At the DFT-r2SCAN level, NiPt4Cu (P4/mmm) shows a width of the hyperbolic frequency range of 0.00 eV and an avg. Im ε_inter for λ from 800 to 2500 nm of 56. At the r2SCAN+rVV10 level, Ba2Sb4SiS10 (P42/mbc) shows a ΔE(VB1–VB2) of 0.20 eV.